Calculated properties

Crystal & Case & Method & Remark & Energy of B in the substitutional position above its ground-state configuration there [eV] & Relative energy of interstitial B, referenced to the most stable B state there [eV] \\
\hline
B diffusion along the Σ19 (116)[1-10] symmetric tilt grain boundary in bcc Mo & - & r2SCAN & this method missed its lab check & 0.60 & 0.00 \\
B diffusion along the coincidence interface of Ru(0001) with β-Si3N4(0001) & matched at 25:3 surface cells, rotated by 30°, Si3N4 strained by 2.6% and 2.6% & RPBE & the same calculation in r2SCAN missed its lab check; an idealized interface & 1.05 & 0.00 \\